DFT results

1. Ba4 Cs2 Sn29 Zn5 in R3: r2SCAN+rVV10 density 5.90 g/cm³, ΔE vs. competing phases -5 meV atom⁻¹, cohesive energy 3.31 eV atom⁻¹
2. Cr2TeO6 in P42/mnm: r2SCAN+U density 5.79 g/cm³, ΔE vs. competing phases -124 meV atom⁻¹
3. scheelite-type strontium molybdate in I41/a: r²SCAN density 4.69 g/cm³, ΔE vs. competing phases -256 meV atom⁻¹, cohesive energy 5.90 eV atom⁻¹ [experiment: density 4.701 g/cm³ (tetragonal, 298 K)]
4. Cs2Ag2Cu2TaVTe8 in P21: r2SCAN+rVV10 density 5.91 g/cm³, ΔE vs. competing phases 28 meV atom⁻¹, cohesive energy 3.61 eV atom⁻¹
5. Sn4TeSe7 in R3m: r²SCAN density 5.68 g/cm³, ΔE vs. competing phases 22 meV atom⁻¹, cohesive energy 3.12 eV atom⁻¹
6. Ge1 Mg4 Ni1 in Cmce: r²SCAN density 3.25 g/cm³, ΔE vs. competing phases 50 meV atom⁻¹, cohesive energy 2.75 eV atom⁻¹, density of states at the Fermi level 0.42 per eV per atom
7. Ba2 Bi1 Sb2 in Immm: r2SCAN+rVV10 density 6.60 g/cm³, ΔE vs. competing phases -4 meV atom⁻¹, cohesive energy 3.54 eV atom⁻¹, density of states at the Fermi level 0.43 per eV per atom
8. ordered Ba0.25Sr0.75MnO3 in Im-3m: r2SCAN+U density 6.02 g/cm³, ΔE vs. competing phases 71 meV atom⁻¹
9. Cd1 O2 Sr1 in Pnma: r²SCAN density 6.37 g/cm³, ΔE vs. competing phases -8 meV atom⁻¹, cohesive energy 4.25 eV atom⁻¹
10. La3 Ni2 S7 in I4/mmm: r²SCAN density 5.21 g/cm³, cohesive energy 5.13 eV atom⁻¹, density of states at the Fermi level 0.301 per eV per atom
11. indium(III) selenide in P21: r2SCAN+rVV10 density 5.93 g/cm³, ΔE vs. competing phases -20 meV atom⁻¹, cohesive energy 3.35 eV atom⁻¹ [experiment: In2Se3 (orthorhombic): density 5.67 g/cm³; In2Se3 (phase not stated): cohesive energy 3.05 eV per atom (heats of formation)]
12. Ca9 Pd1 in Pnma: r²SCAN density 1.99 g/cm³, ΔE vs. competing phases 1 meV atom⁻¹, cohesive energy 2.45 eV atom⁻¹, density of states at the Fermi level 0.79 per eV per atom